Compound & System & Method & Remark & Specific resistance added to the clean boundary's [fΩ m²] & Specific resistance [fΩ m²] & Mean electron reflection probability [%] & Landauer conductance per area [×10¹⁵ S/m²] \\
\hline
P at the symmetric Σ5 (210)[001] tilt GB in W (bcc) & substitutional (W replaced), solute loading 1.11 atoms per nm² & PBEsol + Landauer transport & the same calculation in r2SCAN missed its lab check on pure metals' clean boundaries; the functionals differ widely on the added resistance; may not be converged & 0 & 1.33 & 55.5 & 0.4162 \\